Crystal & Space group & Case & lab value & Functional & Remark & Result \\
\hline
2H-WSe2 & P63/mmc & +3.38% shear strain between [1-100] and [11-20] & - & DD-RSH-CAM & - & median energy of the optical transitions 4.801 eV \\
ordered Zr$_{0.5}$Ti$_{1.5}$N & Imma & - & - & r2SCAN & - & calculated band gap 0.00 eV \\
Cl$_6$SnZn & R-3 & +1.5% (0001) biaxial strain & - & HSE06 & - & strain normal to the (0001) plane -0.852 % \\
Ti2Sn & P63/mmc & - & - & LDA & - & density of states within about 0.2 eV of the Fermi level 0.621 states/eV per atom \\
CHf$_4$N$_4$W & I4mm & - & - & r2SCAN & - & energy of formation -1.43 eV/atom \\
NiAs-type SV & - & - & - & LDA & - & density of states within about 0.4 eV of the Fermi level 0.740 states/eV per atom \\
C22H18Cl2N2Pd & P-1 & - & - & MN15 & - & calculated smallest direct gap 5.723 eV \\
Cs2InCrCl6 & Fm-3m & on the lattice of Cs2InCrBr6 & - & HSE06 & - & calculated band gap 3.12 eV \\
Al$_4$AsN$_2$Sb & Pmm2 & +1% (100) biaxial strain & - & PBEsol & - & density of states within about 0.2 eV of the Fermi level 0.229 states/eV per atom \\
AlPdTcTi & F-43m & - & - & MS2 & - & energy of formation -0.73 eV/atom \\
PbLaPSe & R3m & - & - & PBEsol+D3(BJ) & - & hole mass (harmonic mean over directions) 0.290 m_e \\
Fe$_2$Ge$_2$U & I4/mmm & - & - & BEEF-vdW & doubtful: the cell isn't fully relaxed & density of states within about 0.4 eV of the Fermi level 1.233 states/eV per atom; spin polarisation near the Fermi level 41.87 %; largest spin moment on one atom 2.158 μB \\
As$_3$Pd$_4$Sr$_2$ & I-4m2 & +1% (001) biaxial strain & - & vdW-DF3-opt1 & - & volume 20.8 Å³/atom \\
CrRh4 & I4/m & - & - & rSCAN & doubtful: it includes the strain energy of another functional's geometry & energy of formation -0.09 eV/atom \\
In6P4AsSb & P3m1 & - & - & PET-MAD-S 1.6 (machine-learned potential) & - & elastic constant C44 22.42 GPa; Poisson's ratio (Hill average) 0.305; Vickers hardness (empirical estimate) 4.028 GPa; longitudinal speed of sound in a polycrystal 4.326 km/s; transverse speed of sound in a polycrystal 2.293 km/s; elastic Debye temperature 252.7 K \\
AlFeGe & P4/nmm & - & - & r2SCAN & - & density of states within about 0.2 eV of the Fermi level 0.520 states/eV per atom; shear modulus (Hill average) 88.80 GPa; Young's modulus (Hill average) 221.2 GPa; elastic constant C11 276.9 GPa; elastic constant C12 56.80 GPa; elastic constant C13 83.43 GPa \\
Ag$_3$Sc$_3$Se$_4$Te$_2$ & C2/m & [001], [010] shear strain component = +2.25% & - & HSE06 & - & calculated band gap 1.26 eV \\
OsPd$_4$Sc$_5$ & P4/mmm & - & - & AM05 & - & energy of formation -0.79 eV/atom \\
InS & P6$_3$/mmc & under 2 GPa & InS (orthorhombic, Pnnm) at ambient pressure: electron mass = 0.4 m_e & GLLB-SC & - & mean electron mass 0.18 m_e \\
Hf$_2$S$_8$SnZr & P-1 & ordered C2/m structure & - & HSE06+D3(BJ) & - & calculated band gap 1.52 eV \\
Mn$_3$TiV$_6$Zr$_2$ & Immm & -0.5% strain applied along the [001] axis & - & HSEsol & - & density of states within about 0.4 eV of the Fermi level 0.743 states/eV per atom \\
Ca$_3$OSi & Imma & +1% strain applied along the [100] axis & - & PBEsol & - & energy relative to the unstrained cell 0.698 meV/atom; uniaxial stress, positive in tension 1.207 GPa \\
MnTiW$_2$ & P4/nmm & (001) biaxial strain, ε$_∥$ = +2.4%, ε$_⊥$ = 0 & - & r2SCAN & - & reflectance at 589 nm 56.78 %; refractive index at 589 nm 4.133; extinction coefficient at 589 nm 3.450; refractive index at 193 nm 1.086; extinction coefficient at 193 nm 2.980 \\
Cs2Lu2Bi2S & I4/mmm & - & - & PET-MAD-S 1.6 (machine-learned potential) & - & energy of formation -1.19 eV/atom \\
F$_6$HgMn & C2/m & - & - & HSE06 & - & net moment 0.38 μB/atom \\
AsY$_5$ & R-3m & - & - & LDA & - & density of states within about 0.2 eV of the Fermi level 1.371 states/eV per atom \\
Cl$_6$K$_2$NaSm & Fm-3m & - & - & SCAN+rVV10 & - & volume 29.4 Å³/atom \\
ordered CdGeP$_{0.5}$As$_{0.5}$Bi & P1 & P1 ordered phase, 50% dissimilar pairs & - & r2SCAN & - & density 6.435 g/cm³; mean distance to the nearest neighbour 2.527 Å; lattice constant a 7.305 Å; lattice constant b 7.491 Å; lattice constant c 8.826 Å \\
Hf2SiGeO8 & I-4m2 & - & - & SevenNet-l3i5+D3(BJ) (machine-learned potential) & - & elastic constant C44 88.16 GPa; Poisson's ratio (Hill average) 0.314; longitudinal speed of sound in a polycrystal 6.929 km/s; transverse speed of sound in a polycrystal 3.612 km/s; elastic Debye temperature 537.0 K \\
NbMoW2Ru4Co8 & I4mm & - & - & PBEsol & - & volume 12.2 Å³/atom \\
AsBi$_2$ClSe & I-4m2 & - & - & PBEsol & - & energy of formation 0.00 eV/atom \\
CuNi$_2$Sn$_3$ & R-3c & lattice parameters set to Sn$_3$CuAg$_2$ values & - & SevenNet-l3i5 (machine-learned potential) & - & elastic constant C44 18.80 GPa; Poisson's ratio (Hill average) 0.217; longitudinal speed of sound in a polycrystal 2.704 km/s; transverse speed of sound in a polycrystal 1.626 km/s; elastic Debye temperature 189.9 K \\